* Ba3Al5 (space group #194), neutral V_{Ba} defect (14-fold site), supercell size: 32 atoms: PBEsol+D3(BJ) N(E) within ~0.4 eV of EF 0.540 states/eV per atom
* Mn5Ir (space group P-62m), Ni substituting for Mn (next to 2 Ir and 10 Mn), 1 in 30: HSE03 N(E) within ~0.4 eV of EF 0.923 states/eV per atom
* Y2Ge2Bi (space group #127), neutral Y_{Bi} defect, supercell size: 30 atoms: PBEsol N(E) within ~0.4 eV of EF 0.535 states/eV per atom
* MnCo2Sn (space group #225), Ti_{Co} defect, sublattice concentration 1/16: r2SCAN N(E) within ~0.4 eV of EF 0.469 states/eV per atom, spin polarization near EF 2.45 %, total spin magnetic moment of the cell 41.46 Bohr magnetons, largest on-site spin moment 3.558 Bohr magnetons
* ThOs2 (space group Fd-3m): r2SCAN N(E) within ~0.4 eV of EF 0.899 states/eV per atom
* MnPd9Ag2 (space group #123), Fe_{Pd} defect (site 1 of 4), sublattice concentration 1/18: PBEsol N(E) within ~0.4 eV of EF 0.928 states/eV per atom, spin polarization near EF -3.14 %, total spin magnetic moment of the cell 13.18 Bohr magnetons, largest on-site spin moment 3.777 Bohr magnetons
* Co2AlSi2 (space group P-3m1), As substituting for Co, 8.33% As: PBEsol N(E) within ~0.4 eV of EF 0.295 states/eV per atom
* Ga3PSb2 (space group P3m1), neutral Ga vacancy (next to 4 Sb), 24-atom cell: LDA N(E) within ~0.4 eV of EF 0.319 states/eV per atom
* CdSn2Te3 (space group #139): PBEsol N(E) within ~0.4 eV of EF 0.230 states/eV per atom
* MoPt2Si3 (space group #26), Cu_{Pt} defect (10-fold site), sublattice concentration 1/8: r2SCAN N(E) within ~0.4 eV of EF 0.242 states/eV per atom
* Mg2RhIn3 (space group #51), neutral Mg_{i} defect, supercell size: 24 atoms: TM N(E) within ~0.4 eV of EF 0.304 states/eV per atom
* Sr5IrSnN2 (space group #123), neutral V_{N} defect, supercell size: 36 atoms: r2SCAN (remark: not the ground state) N(E) within ~0.4 eV of EF 0.319 states/eV per atom, spin polarization near EF -0.98 %, total spin magnetic moment of the cell 7.946 Bohr magnetons, largest on-site spin moment 0.790 Bohr magnetons
* Sc5Si3 (space group #193), W_{Sc} defect (15-fold site), sublattice concentration 1/30: r2SCAN N(E) within ~0.4 eV of EF 0.598 states/eV per atom
* Fe5CoNi4 (space group P4/mmm), Zn substituting for Fe (site 2 of 3), 20% Zn: MS-B86bl N(E) within ~0.4 eV of EF 0.620 states/eV per atom, spin polarization near EF -43.02 %, total spin magnetic moment of the cell 14.66 Bohr magnetons, largest on-site spin moment 2.758 Bohr magnetons
* FrPbSb (space group #12), Bi_{Sb} defect, sublattice concentration 1/12: BEEF-vdW N(E) within ~0.4 eV of EF 0.226 states/eV per atom
* Hf4Zr4CN7 (space group #8), neutral V_{Zr} defect (site 3 of 4), supercell size: 48 atoms: HSE06 N(E) within ~0.4 eV of EF 0.207 states/eV per atom
* Ti5Ge3 (space group #193), Ta_{Ge} defect, sublattice concentration 1/12: HSEsol N(E) within ~0.4 eV of EF 0.478 states/eV per atom
* Sr2Au3Ga4Bi (space group P-4m2), neutral Au vacancy (8-fold site), 30-atom cell: HSE06 N(E) within ~0.4 eV of EF 0.306 states/eV per atom
* Sc2MnGe2 (space group P4/mbm), Cu substituting for Mn, 1 in 6: r2SCAN+rVV10 (remark: not the ground state) N(E) within ~0.4 eV of EF 0.526 states/eV per atom, spin polarization near EF -11.75 %, total spin magnetic moment of the cell 18.18 Bohr magnetons, largest on-site spin moment 3.875 Bohr magnetons
* SrCa8Mg4 (space group #139), Ba_{Ca} defect (12-fold site), 6.25% Ba-doped: optB88-vdW N(E) within ~0.4 eV of EF 1.067 states/eV per atom
* Pt2In3 (space group #164), Au_{In} defect (11-fold site), sublattice concentration 1/18: PBEsol N(E) within ~0.4 eV of EF 0.257 states/eV per atom
* TaW3S6Se2 (space group #187): rVV10 N(E) within ~0.4 eV of EF 0.213 states/eV per atom
* Ti2InN (space group P63/mmc), Cd substituting for In, 1 in 8: HSE12s N(E) within ~0.4 eV of EF 0.405 states/eV per atom
* Hf7C2N5 (space group #139), Mo_{Hf} defect (site 3 of 4), 7.14% Mo-doped: HSE06 N(E) within ~0.4 eV of EF 0.236 states/eV per atom
* alpha-TiCr2, Ca_{Ti} defect, sublattice concentration 1/8: r2SCAN N(E) within ~0.4 eV of EF 0.854 states/eV per atom
* Zr3Ti3NbN7 (space group #8), O_{N} defect (site 1 of 7), sublattice concentration 1/21: r2SCAN+rVV10 N(E) within ~0.4 eV of EF 0.379 states/eV per atom
* Mg7Sb (space group #225), Mn_{Mg} defect (next to 12 Mg), sublattice concentration 1/28: r2SCAN N(E) within ~0.4 eV of EF 0.386 states/eV per atom, spin polarization near EF -7.55 %, total spin magnetic moment of the cell 3.905 Bohr magnetons, largest on-site spin moment 4.119 Bohr magnetons
* Hf12Ga3SiC8 (space group #157), two dopants in close proximity: PBEsol N(E) within ~0.4 eV of EF 0.260 states/eV per atom, E(pair) − E(isolated defects) -0.501 eV
* Ca3Al2Si2 (space group #12), Zn_{Al} defect, sublattice concentration 1/10: PBEsol N(E) within ~0.4 eV of EF 0.335 states/eV per atom
* Ba3BiO (space group #221), Ge_{Bi} defect, sublattice concentration 1/8: r2SCAN+SOC (remark: doubtful) N(E) within ~0.4 eV of EF 0.564 states/eV per atom
* hexagonal pentatitanium trisilicide, Sn_{Si} defect, sublattice concentration 1/12: MS-B86bl N(E) within ~0.4 eV of EF 0.669 states/eV per atom
* Ca3LaPt8 (space group #8), Y_{Ca} defect (next to 4 Ca and 12 Pt), sublattice concentration 1/9: PBEsol N(E) within ~0.4 eV of EF 0.593 states/eV per atom